DD-RSH-CAM gives the Ru_Ba defect in rhombohedral BaTiO3 (remark: this charge state isn't settled) a d_min(Ru–O), q = +6 of 1.57 Å and a distance of the Ru atom from the lattice site, charge +6 of 1.16 Å.
r²SCAN ΔSCF predicts that an O atom (of a hydroxyl; neighbours Ga at 1.89 Å (which has 5 O), Ga at 1.90 Å (4 O); H at 1.002 Å; 1.0 Å from the defect) at interstitial H (charge -1; as a hydroxyl; nearest metals Ga at 2.3 Å, Ga at 2.4 Å, Ga at 2.6 Å, Ga at 2.7 Å and Ga at 2.8 Å) in non-crystalline In–Ga–Zn oxide with [In]:[Ga]:[Zn] = 1:4:1 (remark: a learned potential made the glass; metals trap two of the electrons, and in HSE06 such forms are almost never as stable as charge +1; includes a lasting rearrangement of the glass; without the cell's charged background, about 0.2 eV higher per unit of positive charge) has an oxygen 1s core-level binding energy minus its mean value in the film without defects of 1.71 eV.
RPBE//rev-vdW-DF2 predicts that SiOCH3 adsorbed on Si-terminated ZrSi2(021) (axes c < a < b) (remark: the same calculation in rev-vdW-DF2 missed its lab check) has a ΔE_f [CH4(g)/H2O(g)/SiH4(g)/H2(g) reference] of 0.15 eV.
rev-vdW-DF2 predicts that oxygen ingress at the Si/Ti-terminated (0001) face of Ti5Si3 (O coverage 4.2 nm⁻² (2 per cell), least strongly bound atom, lowest-energy adsorption site → lowest-energy subsurface site (depth ≤ 2.15 Å), others stay on the surface) (remark: not checked against measurements; the saddle leads to a state with another adatom moved) has a zero-point-exclusive overall barrier height of 1.20 eV, a ZPE correction to the activation energy of -0.01 eV and an attempt frequency ν_0 (T = 300 °C) of 5.7e+12 s⁻¹.
r2SCAN gives Zr solute atom at the Σ3 (112) symmetric tilt grain boundary about [1-10] in fcc Al (one impurity atom per 0.78 nm²) (remark: this method missed its lab check; may depend on the cell's size) a min E_seg vs. substitutional solute in bulk Al (E_seg < 0: segregation favored) of -0.60 eV.
r²SCAN+rVV10 predicts that the band of the rock of CH3 bonded to N (the 2nd highest in wavenumber of 3 such; 3 modes per cell) at the reacting site after the step Ge-H* + Hf(NMe2)4 → Ge-Hf(NMe2)3* + HNMe2 on Ge(111) with each topmost Ge atom capped by a single H (cell covering 1.2 square nanometres) (remark: the product may have lower forms) has a min. harmonic freq. in the band of 1144 cm⁻¹ and a harmonic vibrational frequency of the band's highest mode of 1149 cm⁻¹.
HSE06 predicts that the Sc_Hf–Va_O complex in ordered Hf0.5Zr0.5O2 (space group #7) (at an O site coordinated by 2 Hf and 2 Zr (mean distance 2.19 Å), magnetic moment 1 μB in charge state -2 and 0 μB in charge state -3, metastable configuration in charge state -3) (remark: the pair isn't bound at some charges; such energies were too low in their lab check) has a Franck-Condon photoionization energy for electron release from charge -3 of 0.82 eV.
PW6B95-D3(BJ) on a saddle from the learned potential OrbMol-v2 predicts that gas-phase ligand exchange between RhF6 and Ga(CH3)3 to form Rh(CH3)F5 and Ga(CH3)2F (remark: not checked against measurements; DFT didn't confirm this saddle) has a transition-state electronic energy relative to the separated reactants (quartet path, step 2 of 2) of -258.1 kJ/mol.